DFT results

Task: estimate the AM05 result for HfTiSi2 (space group Pmm2) (remark: doubtful: it includes the strain energy of another functional's geometry).
Answer: heat of formation -0.60 eV atom⁻¹

Task: estimate the PET-MAD-S 1.6 (machine-learned potential) result for YAl2 (space group Fd-3m).
Answer: heat of formation -0.59 eV atom⁻¹
Experimentally, it has a formation enthalpy of -151 kJ/mol (298 K).

Q: What does DFT (PBE) give for Ga7N4As3 (space group R3m)?
A: The heat of formation is -0.07 eV atom⁻¹.

Q: What does DFT (PBEsol) give for ZrNb2TiSi4 (space group Pmm2)?
A: The heat of formation is -0.52 eV atom⁻¹.

Task: estimate the PET-OMat-S (machine-learned potential) result for In2Ag3Sn2 (space group C2/m).
Answer: heat of formation 0.02 eV atom⁻¹

Q: What does PW91 give for HgZnSe2 (space group P3m1)?
A: The heat of formation is -0.48 eV atom⁻¹.

Q: What does MACE-MPA-0 (machine-learned potential) give for Mg3Cu2O5 (space group R-3m)?
A: The heat of formation is -1.85 eV atom⁻¹.

Q: What does SCAN give for α-TiO (remark: doubtful: it includes the strain energy of another functional's geometry)?
A: The heat of formation is -2.80 eV atom⁻¹.
In experiments on it, the formation enthalpy is -2.812 eV/atom (monoclinic, 298 K).